Ti3Ta3Al2C4 (P3m1), +0.5% biaxial strain in the (10-10) plane by GGA-PBE => volume 13.1 Å³ per atom
monoclinic GaAl5P3Sb3 (No. 8) by DFT-LDA (remark: doubtful) => shear modulus (Hill average) 33.88 GPa, Young's modulus (Hill average) 87.00 GPa, Poisson's ratio (Hill average) 0.284, Vickers hardness (empirical estimate) 5.116 GPa, longitudinal speed of sound in a polycrystal 5.438 km/s, transverse speed of sound in a polycrystal 2.987 km/s